According to r²SCAN + T-matrix and Boltzmann transport, a substitutional vanadium atom in Si (elemental silicon) (charge -1, 2 unpaired electrons, no free-carrier scattering, 1e20 defects/cm³) (remark: this method missed its lab check on dopants that give free carriers; leaves out scattering by the defect's spin or reorientation) has a mean phonon-defect scattering rate from the mass change alone (1 THz) of 0.018 ns⁻¹, a mean phonon-defect scattering rate from the mass change alone (1.5 THz) of 0.10 ns⁻¹, a mean phonon-defect scattering rate from the mass change alone (2 THz) of 0.40 ns⁻¹, a mean phonon-defect scattering rate from the mass change alone (3 THz) of 4.7 ns⁻¹, a mean phonon-defect scattering rate from the mass change alone (4 THz) of 29 ns⁻¹ and a mean phonon-defect scattering rate from the mass change alone (6 THz) of 19 ns⁻¹.
According to r²SCAN + T-matrix and Boltzmann transport, a molybdenum-for-aluminum substitution (Mo_Al) in zinc blende aluminum monophosphide (F-43m, #216) (charge +1, 2 unpaired electrons, no free-carrier scattering, 1e20 defects/cm³) (remark: this method missed its lab check on dopants that give free carriers; leaves out scattering by the defect's spin or reorientation) has a mean phonon-defect scattering rate from the mass change alone (1 THz) of 0.26 ns⁻¹, a mean phonon-defect scattering rate from the mass change alone (1.5 THz) of 1.8 ns⁻¹, a mean phonon-defect scattering rate from the mass change alone (2 THz) of 10 ns⁻¹, a mean phonon-defect scattering rate from the mass change alone (3 THz) of 190 ns⁻¹, a mean phonon-defect scattering rate from the mass change alone (4 THz) of 76 ns⁻¹ and a mean phonon-defect scattering rate from the mass change alone (6 THz) of 50 ns⁻¹.